DFT results

calcium zinc germanide (Ca3ZnGe3) [C2/m]
functional: r2SCAN meta-GGA
elastic constant (C11): 97.4 GPa
elastic constant (C12): 34.6 GPa
elastic constant (C13): 26.1 GPa
elastic constant (C22): 106 GPa
elastic constant (C23): 23.0 GPa
elastic constant (C33): 119 GPa

Sr4SiP4 [P-43n]
functional: r2SCAN+rVV10
elastic constant (C11): 109 GPa
elastic constant (C12): 27.2 GPa
elastic constant (C44): 30.3 GPa

Ca2VP3O11 [P2_1/c]
functional: r2SCAN+U
elastic constant (C11): 207 GPa
elastic constant (C12): 47.8 GPa
elastic constant (C13): 58.1 GPa
elastic constant (C22): 117 GPa
elastic constant (C23): 45.8 GPa
elastic constant (C33): 180 GPa

Zr2ON2 [P1]
functional: r2SCAN meta-GGA
elastic constant (C24): -0.5 GPa
elastic constant (C25): -0.5 GPa
elastic constant (C26): -6.6 GPa
elastic constant (C34): -0.3 GPa
elastic constant (C35): -1.3 GPa
elastic constant (C36): 7.9 GPa